Q: What does MACE-MPA-0 (machine-learned potential) give for tetragonal nickel gallium sulfide (NiGa2S4) in I-4, tetragonal?
A: The lowest zone-center optical phonon frequency (negative if imaginary) is 79.34 cm-1.

Task: estimate the r²SCAN result for tetragonal Ti4Pt4GeSi3 in I-42m, tetragonal.
Answer: a 5.887 Å, lattice parameter c 11.77 Å, theoretical density 9.186 g/cm3 and average nearest-neighbour interatomic distance 2.532 Å

Q: What does GGA-PBEsol give for CsAuCdTe2 in Cmme?
A: The average high-frequency dielectric constant is 6.759 and the long-wavelength refractive index n∞ averaged over polarisation directions is 2.600.

Q: What does GGA-PBEsol give for SnGeSSe in R3m (remark: doubtful: it relaxed to a cell whose proportions differ from the given one's by over 8%; without LO-TO splitting)?
A: The top zone-centre optical mode is 205 cm-1.